First-principles data

- BaTc2As2 (Amm2): r2SCAN+rVV10 (remark: the magnetic order is undecided) maximum atomic magnetic moment μ_max 0.45 μB, saturation magnetization 0.00 T, magnitude of the spin polarisation P at the Fermi energy 0.0 %, min(E_non-FM) − E_FM -1.4 meV per magnetic atom
- L21 Cu2TiIn: r2SCAN ΔH_f -0.16 eV per atom
- KHgSn (P63/mmc): r2SCAN+rVV10, from the optical spectrum Drude plasma frequency 3.58 eV
- Sc6IrTe2 (P-62m): r2SCAN (remark: the magnetic order is undecided) maximum atomic magnetic moment μ_max 0.08 μB, saturation magnetization 0.05 T, magnitude of the spin polarisation P at the Fermi energy 6 %, min(E_non-FM) − E_FM 1 meV per magnetic atom
- ZrNbTlC (P63mc): r2SCAN volume 17.2 Å³/atom
- AlOCl (Pca21): derived from G0W0 from r2SCAN bandgap calculated with G0W0 7.66 eV
- KNaMg2H3F3 (R-3m): r2SCAN+rVV10 ΔH_f -1.93 eV per atom
- ThAsSe (I4/mmm): r2SCAN+rVV10 density ρ 8.87 g/cm^3, energy above the convex hull of competing phases 6 meV atom⁻¹, atomisation energy per atom 5.70 eV per atom, density of states at the Fermi level 0.28 per eV per atom
- NbOF2 (C2): r2SCAN+D4 ΔH_f -3.00 eV per atom
- RbDyO2 (R-3m): PBEsol average linear CTE at 300 K from full quasi-harmonic PBEsol calculations 14.3 10⁻⁶/K, spread of the three axial thermal expansion coefficients at 300 K (PBEsol) 6.6 10⁻⁶/K
- Ni2Po2Cl (R-3m): r2SCAN density ρ 8.66 g/cm^3, energy above the convex hull of competing phases 118 meV atom⁻¹, atomisation energy per atom 3.24 eV per atom, density of states at the Fermi level 0.41 per eV per atom
- Pb2SnF6 (Aem2): r2SCAN ΔH_f -2.51 eV per atom